Calculated properties

[HSEsol] ZrPdAs (space group P31m), neutral As-on-Pd antisite, 27-atom cell: D(E) averaged from about 0.4 eV below to about 0.4 eV above EF = 0.377 states/eV per atom
[DFT (PBEsol)] intermetallic Mg3HfAu4 (space group P4/mmm, no. 123), (110)-oriented surface, 6.9 Å film: E_vac − EF = 4.03 eV
[DFT (r2SCAN)] intermetallic TaW5Au2 (space group P-4m2, no. 115): formation energy per atom = 0.30 eV atom⁻¹
[DD-RSH-CAM] Mg2MnI4Br2 (space group C2/m): max. atomic spin moment ms = 4.762 Bohr magnetons